First-principles data

m-hafnia, Ca dopant on a Hf site (Ca(Hf)), charge state -2 / HSE06 / nearest-neighbor Ca–O distance 2.18 Å / Ca–O stretching force constant for the nearest O atom 5.3 eV/Å² / interatomic distance r_Ca–O (2nd nearest O) 2.19 Å / bond-stretching force constant between calcium and its 2nd closest oxygen atom 4.9 eV/Å² / interatomic distance r(Ca–O) to the 3rd closest O atom 2.25 Å / k_stretch(Ca–O) for the 3rd nearest O 3.8 eV/Å²